compound & case & method & remark & result \\
\hline
amorphous SiO2 with 4.1 OH per 100 Å² of surface & reaction O-[C8H11O2Si]* + MoCl5 → O-MoCl4* + [C8H11O2Si]Cl at a full inhibitor layer of trimethoxy(phenyl)silane (bound by SiPh(OMe)3 + H* → SiC8H11O2* + CH4O; 2.1 per nm²), less one molecule per cell,, supercell area of 1.45 nm² & r2SCAN+rVV10 & one patch of a glass that a learned potential made; the reference layer relaxed to a lower form; the slab has a lower form & Bader charge of the reacting O atom at the transition state -1.49 e; Bader charge of the reacting Si atom at the transition state 3.12 e; Bader charge of the reacting Mo atom at the transition state 2.17 e; Bader charge of the reacting Cl atom at the transition state -0.67 e \\
a-InGaZnO4 at a low density of 4.75 g/cm³ & Zn atom (bonded to 4 O; 3.95 Å from the defect) at an O vacancy (charge +2; the missing O was bonded to 2 In and 1 Zn; nearest metals Zn at 2.4 Å, Zn at 2.8 Å, In at 2.9 Å, Ga at 3.9 Å and Zn at 4.0 Å) & r2SCAN & not checked against measurements; a learned potential made the glass; includes a lasting rearrangement of the glass; without the cell's charged background, about 0.2 eV higher per unit of positive charge; with the core hole its sign may differ & initial-state Zn 1s binding-energy shift (relative to its element's mean in the defect-free film) 0.31 eV; initial-state Zn 1s binding-energy shift (relative to the same atom without the defect) 0.23 eV \\